First-principles data

## HfGe4S6 (No. 2)
DD-RSH-CAM with spin-orbit coupling results
computed DD-RSH-CAM minimum direct gap minus fundamental gap: 0.18 eV

## PdBr2 (No. 148)
DFT (r2SCAN) results
bulk modulus B: 9 GPa